First-principles data

Task: estimate the DFT-PBEsol result for a (110)-oriented film of VRu (≈13 Å thick, Ru → Cu substitution at the outermost Ru sites).
Answer: work function Φ 4.49 eV

Q: What does HSE12s give for Ca3InO [Pm-3m]?
A: The density of states N(E) averaged over approximately EF ± 0.4 eV is 0.397 states/eV per atom.

Q: What does WC give for the (001) facet of MgHf2S4 [C2/m] (thickness t = 11.0 Å) (remark: doubtful: it includes the strain energy of another functional's geometry)?
A: The surface energy γ is 1.68 J m-2.

Q: What does DFT (r2SCAN) give for As substituting for P in MgPt5P [P4/mmm] (1 in 4)?
A: The density of states N(E) averaged over approximately EF ± 0.4 eV is 0.393 states/eV per atom.